* gaseous AlCl3(SMe2), name: trichloro(dimethyl sulfide)aluminium: binary-encounter-Bethe (BEB) theory on G0W0 levels//ωB97X-D3(BJ) (remark: not checked against measurements) total electron-impact ionization cross section at 12 eV 0.356 Å², total electron-impact ionization cross section at 15 eV 3.17 Å², total electron-impact ionization cross section at 20 eV 8.67 Å², total electron-impact ionization cross section at 30 eV 16.2 Å², total electron-impact ionization cross section at 50 eV 21.8 Å², total electron-impact ionization cross section at 70 eV 22.6 Å²
* gaseous IrO2H, name: hydridodioxoiridium: binary-encounter-Bethe (BEB) theory on G0W0 levels//ωB97X-D3(BJ) (remark: not checked against measurements) total electron-impact ionization cross section at 12 eV 0.120 Å², total electron-impact ionization cross section at 15 eV 0.805 Å², total electron-impact ionization cross section at 20 eV 2.60 Å², total electron-impact ionization cross section at 30 eV 5.25 Å², total electron-impact ionization cross section at 50 eV 7.66 Å², total electron-impact ionization cross section at 70 eV 8.39 Å²
* gaseous AlH2(OH), name: dihydrido(hydroxo)aluminium: binary-encounter-Bethe (BEB) theory on G0W0 levels//ωB97X-D3(BJ) (remark: not checked against measurements) total electron-impact ionization cross section at 12 eV 0.0701 Å², total electron-impact ionization cross section at 15 eV 0.783 Å², total electron-impact ionization cross section at 20 eV 2.20 Å², total electron-impact ionization cross section at 30 eV 4.05 Å², total electron-impact ionization cross section at 50 eV 5.45 Å², total electron-impact ionization cross section at 70 eV 5.71 Å²
* gaseous CF3COMe, name: 1,1,1-trifluoroacetone: binary-encounter-Bethe (BEB) theory on G0W0 levels//ωB97X-D3(BJ) (remark: not checked against measurements) total electron-impact ionization cross section at 12 eV 0.0527 Å², total electron-impact ionization cross section at 15 eV 0.296 Å², total electron-impact ionization cross section at 20 eV 1.74 Å², total electron-impact ionization cross section at 30 eV 5.04 Å², total electron-impact ionization cross section at 50 eV 8.66 Å², total electron-impact ionization cross section at 70 eV 10.1 Å²
* gaseous GaOBr, name: bromooxogallium: binary-encounter-Bethe (BEB) theory on G0W0 levels//ωB97X-D3(BJ) (remark: not checked against measurements) total electron-impact ionization cross section at 12 eV 0.270 Å², total electron-impact ionization cross section at 15 eV 1.45 Å², total electron-impact ionization cross section at 20 eV 3.48 Å², total electron-impact ionization cross section at 30 eV 6.00 Å², total electron-impact ionization cross section at 50 eV 8.10 Å², total electron-impact ionization cross section at 70 eV 8.57 Å²
* gaseous HfCl3(OMe), name: trichloro(methoxo)hafnium: binary-encounter-Bethe (BEB) theory on G0W0 levels//ωB97X-D3(BJ) (remark: not checked against measurements) total electron-impact ionization cross section at 12 eV 0.0857 Å², total electron-impact ionization cross section at 15 eV 2.37 Å², total electron-impact ionization cross section at 20 eV 6.81 Å², total electron-impact ionization cross section at 30 eV 12.8 Å², total electron-impact ionization cross section at 50 eV 17.6 Å², total electron-impact ionization cross section at 70 eV 18.6 Å²
* gaseous Ga(vinyl)3, name: trivinylgallium: binary-encounter-Bethe (BEB) theory on G0W0 levels//ωB97X-D3(BJ) (remark: not checked against measurements) total electron-impact ionization cross section at 12 eV 1.18 Å², total electron-impact ionization cross section at 15 eV 3.37 Å², total electron-impact ionization cross section at 20 eV 7.53 Å², total electron-impact ionization cross section at 30 eV 13.4 Å², total electron-impact ionization cross section at 50 eV 18.0 Å², total electron-impact ionization cross section at 70 eV 18.9 Å²